We ran DFT (r2SCAN) on ZnInSn2 (space group P4/mmm) and found that its electric field gradient V_zz at Zn is -1.26 ×10²¹ V/m², its electric field gradient asymmetry η at the zinc nucleus is 0.00, its modulus of the zinc nuclear quadrupole coupling e²Qq/h is 3.71 MHz, its highest NQR transition frequency for Zn is 1.11 MHz, its electric field gradient V_zz at In is 0.73 ×10²¹ V/m² and its electric field gradient asymmetry η at the indium nucleus is 0.00. When Cs2CoPdO4 (space group C2/m) is calculated with r2SCAN+U+rVV10, the electric field gradient V_zz at Cs is 6.39 ×10²¹ V/m², the electric field gradient asymmetry η at the cesium nucleus is 0.69, the modulus of the cesium nuclear quadrupole coupling e²Qq/h is 0.530 MHz, the highest NQR transition frequency for Cs is 0.108 MHz, the electric field gradient V_zz at Co is -6.57 ×10²¹ V/m² and the electric field gradient asymmetry η at the cobalt nucleus is 0.43. When monoclinic Sr-Cu-Ga compound Sr2Cu2Ga3 (space group C2/m) is calculated with DFT (r2SCAN), the electric field gradient V_zz at Sr is 8.27 ×10²¹ V/m², the electric field gradient asymmetry η at the strontium nucleus is 0.91, the modulus of the strontium nuclear quadrupole coupling e²Qq/h is 61.0 MHz, the highest NQR transition frequency for Sr is 9.45 MHz, the electric field gradient V_zz at Cu is 2.46 ×10²¹ V/m² and the electric field gradient asymmetry η at the copper nucleus is 0.16. We ran r2SCAN+rVV10 on tetragonal BaK2GeSe4 (space group I-42m) and found that its electric field gradient V_zz at K is -3.03 ×10²¹ V/m², its electric field gradient asymmetry η at the potassium nucleus is 0.34, its modulus of the potassium nuclear quadrupole coupling e²Qq/h is 4.42 MHz, its highest NQR transition frequency for K is 2.25 MHz, its electric field gradient V_zz at Ba is -15.1 ×10²¹ V/m² and its electric field gradient asymmetry η at the barium nucleus is 0.00.